DFT results

Within DFT-r2SCAN, MoN2Na (Pbca) is found to have a B_0 of 56 GPa.

Within DFT-r2SCAN, Ba24O36VZr5 (P-1) is found to have a B_0 of 83 GPa.

Mo12NiSi3 (Pmmm) was studied in DFT-r2SCAN, where its B_0 equals 265 GPa.

Within r2SCAN+rVV10, AuCl4K5 (C2/m) is found to have a B_0 of 19 GPa.

Cu3Mg9Sr (C2/m) was studied in DFT-r2SCAN, where its B_0 equals 46 GPa.

Ca3MgO4 (Pm-3m) was studied in DFT-r2SCAN, where its B_0 equals 125 GPa.

Within DFT-PBEsol, Hf6Rh7Al16 (Fm-3m) is found to have a B_0 of 155 GPa.

Sb3Se2Te2 (C2/m) was studied in r2SCAN+rVV10, where its B_0 equals 34 GPa.

Within r2SCAN+rVV10, AlCa2Pd3 (R-3m) is found to have a B_0 of 97 GPa.

Within DFT-r2SCAN, B5Li3O10Sn (P-1) is found to have a B_0 of 32 GPa.

K2NiF4-type FeO4Sr2 was studied in r2SCAN+U, where its B_0 equals 126 GPa.

Au2La4O (Cmce) was studied in r2SCAN+rVV10, where its B_0 equals 70 GPa.

Within DFT-r2SCAN, RuSn2Tm (Cmcm) is found to have a B_0 of 112 GPa.

Cu2NiO3 (Pmmn) was studied in DFT-r2SCAN, where its B_0 equals 130 GPa.

Within DFT-r2SCAN, KAg4Te3 (P4/mmm) is found to have a B_0 of 31 GPa.

Within DFT-r2SCAN, maricite-type AgMgO4V is found to have a B_0 of 107 GPa.

Within r2SCAN+rVV10, Bi2O6W (Pca2_1) is found to have a B_0 of 63 GPa.

Within r2SCAN+rVV10, KPb31Se32 (Pm-3m) is found to have a B_0 of 54 GPa.

Within DFT-r2SCAN, AlCoSi (F-43m) is found to have a B_0 of 160 GPa.

P2SY3 (Immm) was studied in DFT-r2SCAN, where its B_0 equals 93 GPa.

Within DFT-r2SCAN, AgMgGaSe3 (C2221) is found to have a B_0 of 54 GPa.

Within r2SCAN+rVV10, As8FeGa31Sb24 (Cm) is found to have a B_0 of 60 GPa.

Within DFT-r2SCAN, C2Hf2Nb (C2/c) is found to have a B_0 of 196 GPa.

GeNaO5Sb (C2/c) was studied in r2SCAN+rVV10, where its B_0 equals 107 GPa.